Calculated properties

compound; symmetry; system; functional; remark; result
alpha-quartz GeO2; P3121; S on O's site, net spin 0 μB at charge +2 and 1 μB at charge +1, in a metastable form at charge +1; r²SCAN; "it has rearranged away from the named sites; the same atoms are lower as another defect; such values missed their lab check"; "relaxation energy (charge +2, from the geometry of charge +1) 1.50 eV; Huang Rhys factor (charge +2, from the geometry of charge +1) 81; effective phonon energy (charge +2, along the +2/+1 configuration coordinate) 16 meV; relaxation energy (charge +1, from the geometry of charge +2) 1.46 eV; Huang Rhys factor (charge +1, from the geometry of charge +2) 89; effective phonon energy (charge +1, along the +2/+1 configuration coordinate) 14 meV"
silicon-I; -; substitutional Au adjacent to substitutional Ga (AuSi–GaSi), net spin 2 μB at charge 0 and 1 μB at charge -1; HISS; "the spin is unsure; such values missed their lab check"; "relaxation energy (charge 0, from the geometry of charge -1) 0.17 eV; Huang Rhys factor (charge 0, from the geometry of charge -1) 11; effective phonon energy (charge 0, along the 0/-1 configuration coordinate) 16 meV; relaxation energy (charge -1, from the geometry of charge 0) 0.16 eV; Huang Rhys factor (charge -1, from the geometry of charge 0) 11; effective phonon energy (charge -1, along the 0/-1 configuration coordinate) 16 meV"
zinc-blende ZnS; F-43m; Ti on Zn's site, net spin 0 μB at charge +2 and 1 μB at charge +1; DD-r2SCAN; such values missed their lab check; "relaxation energy (charge +2, from the geometry of charge +1) 0.50 eV; Huang Rhys factor (charge +2, from the geometry of charge +1) 16; effective phonon energy (charge +2, along the +2/+1 configuration coordinate) 30 meV; relaxation energy (charge +1, from the geometry of charge +2) 0.52 eV; Huang Rhys factor (charge +1, from the geometry of charge +2) 16; effective phonon energy (charge +1, along the +2/+1 configuration coordinate) 30 meV"
wurtzite aluminum nitride; #186; O substitutional on N adjacent to H at an interstitial site (O_N–H_i), net spin 0 μB at charge +2 and 1 μB at charge +1, in a metastable form at charge +2; DD-r2SCAN; "one charge is never the lowest (negative U); the pair isn't bound at some charges; such values missed their lab check"; relaxation energy (charge +2, from the geometry of charge +1) 3.84 eV
4H-silicon carbide; -; O substitutional on C adjacent to H at an interstitial site (O_C–H_i), on the quasi-cubic site of C, net spin 1 μB at charge 0 and 0 μB at charge -1, in a metastable form at charge 0; DD-r2SCAN; "from an extrapolated curve; such values missed their lab check"; relaxation energy (charge -1, from the geometry of charge 0) 1.04 eV
α-quartz SiO2; P3221; Al on Si's site next to interstitial F, net spin 1 μB at charge -1 and 0 μB at charge -2; r²SCAN; "it has rearranged away from the named sites; the pair isn't bound at some charges; such values missed their lab check"; "relaxation energy (charge -1, from the geometry of charge -2) 1.20 eV; Huang Rhys factor (charge -1, from the geometry of charge -2) 25; effective phonon energy (charge -1, along the -1/-2 configuration coordinate) 39 meV; relaxation energy (charge -2, from the geometry of charge -1) 1.95 eV; Huang Rhys factor (charge -2, from the geometry of charge -1) 41; effective phonon energy (charge -2, along the -1/-2 configuration coordinate) 42 meV"
germanium-I; -; substitutional Pd (PdGe), net spin 1 μB at charge -1 and 0 μB at charge -2; HSE06; "the spin is unsure; such values missed their lab check"; "relaxation energy (charge -1, from the geometry of charge -2) 0.12 eV; Huang Rhys factor (charge -1, from the geometry of charge -2) 12; effective phonon energy (charge -1, along the -1/-2 configuration coordinate) 10 meV; relaxation energy (charge -2, from the geometry of charge -1) 0.11 eV; Huang Rhys factor (charge -2, from the geometry of charge -1) 14; effective phonon energy (charge -2, along the -1/-2 configuration coordinate) 7 meV"
anatase titanium dioxide; -; N substitutional on O (NO), net spin 1 μB at charge +6 and 0 μB at charge +5, in a metastable form at charge +6; DD-r2SCAN; "it has rearranged away from the named sites; one charge is never the lowest (negative U); an unsure charge correction; from an extrapolated curve; such values missed their lab check"; "relaxation energy (charge +5, from the geometry of charge +6) 1.50 eV; Huang Rhys factor (charge +5, from the geometry of charge +6) 28"
β-silicon nitride; -; O substitutional on N adjacent to H at an interstitial site (O_N–H_i), on the N site with 3 Si neighbours at a mean 1.73 Å, net spin 1 μB at charge -1 and 0 μB at charge -2, in a metastable form at charge -2; DD-r2SCAN; "one charge is never the lowest (negative U); a lower electronic state was found; the pair isn't bound at some charges; such values missed their lab check"; "relaxation energy (charge -1, from the geometry of charge -2) 2.16 eV; Huang Rhys factor (charge -1, from the geometry of charge -2) 42; effective phonon energy (charge -1, along the -1/-2 configuration coordinate) 48 meV; relaxation energy (charge -2, from the geometry of charge -1) 1.67 eV; Huang Rhys factor (charge -2, from the geometry of charge -1) 29; effective phonon energy (charge -2, along the -1/-2 configuration coordinate) 54 meV"
alpha-Al2O3; R-3c; F on O's site next to a vacancy of O, net spin 0 μB at charge -1 and 1 μB at charge -2; HSE06; "the same atoms are lower as another defect; such values missed their lab check"; "relaxation energy (charge -1, from the geometry of charge -2) 1.45 eV; Huang Rhys factor (charge -1, from the geometry of charge -2) 24; effective phonon energy (charge -1, along the -1/-2 configuration coordinate) 51 meV; effective phonon energy (charge -2, along the -1/-2 configuration coordinate) 50 meV; emission width at 0 K (hole capture at charge -2) 0.72 eV"
BN (boron nitride); #216; Si substitutional on B (SiB), net spin 1 μB at charge 0 and 0 μB at charge -1; HSE06; "one charge is never the lowest (negative U); such values missed their lab check"; "relaxation energy (charge 0, from the geometry of charge -1) 3.16 eV; Huang Rhys factor (charge 0, from the geometry of charge -1) 31; effective phonon energy (charge 0, along the 0/-1 configuration coordinate) 99 meV; effective phonon energy (charge -1, along the 0/-1 configuration coordinate) 93 meV; emission width at 0 K (hole capture at charge -1) 0.95 eV"
zincblende Si0.5Ge0.5; -; P substitutional on Ge adjacent to a Si-site vacancy (PGe–VSi), an ordered alloy, net spin 1 μB at charge 0 and 2 μB at charge -1; DD-r2SCAN; "the spin is unsure; such values missed their lab check"; "relaxation energy (charge 0, from the geometry of charge -1) 0.13 eV; Huang Rhys factor (charge 0, from the geometry of charge -1) 13; effective phonon energy (charge 0, along the 0/-1 configuration coordinate) 10 meV; relaxation energy (charge -1, from the geometry of charge 0) 0.15 eV; Huang Rhys factor (charge -1, from the geometry of charge 0) 14; effective phonon energy (charge -1, along the 0/-1 configuration coordinate) 10 meV"
m-zirconia; -; Zn substitutional on Zr (ZnZr), net spin 2 μB at charge +2 and 1 μB at charge +1; HSE06; "the same atoms are lower as another defect; one charge is never the lowest (negative U); from an extrapolated curve; such values missed their lab check"; "relaxation energy (charge +2, from the geometry of charge +1) 1.18 eV; Huang Rhys factor (charge +2, from the geometry of charge +1) 36"
cubic diamond (carbon); -; substitutional O (OC), net spin 0 μB at charge 0 and 1 μB at charge -1; HISS; "the spin is unsure; may be a broken-symmetry spin state; such values missed their lab check"; "relaxation energy (charge 0, from the geometry of charge -1) 0.28 eV; Huang Rhys factor (charge 0, from the geometry of charge -1) 4.1; effective phonon energy (charge 0, along the 0/-1 configuration coordinate) 69 meV; relaxation energy (charge -1, from the geometry of charge 0) 0.24 eV; Huang Rhys factor (charge -1, from the geometry of charge 0) 3.8; effective phonon energy (charge -1, along the 0/-1 configuration coordinate) 63 meV"
A-lanthanum oxide; -; Cr substitutional on La (CrLa), net spin 0 μB at charge +3 and 1 μB at charge +2; r²SCAN; such values missed their lab check; "relaxation energy (charge +3, from the geometry of charge +2) 0.94 eV; Huang Rhys factor (charge +3, from the geometry of charge +2) 30; effective phonon energy (charge +3, along the +3/+2 configuration coordinate) 25 meV; relaxation energy (charge +2, from the geometry of charge +3) 1.02 eV; Huang Rhys factor (charge +2, from the geometry of charge +3) 32; effective phonon energy (charge +2, along the +3/+2 configuration coordinate) 27 meV"
ordered Hf0.5Zr0.5O2; #7; N at an interstitial site (N_i), net spin 0 μB at charge +1 and 1 μB at charge 0; HSE06; such values missed their lab check; relaxation energy (charge +1, from the geometry of charge 0) 1.77 eV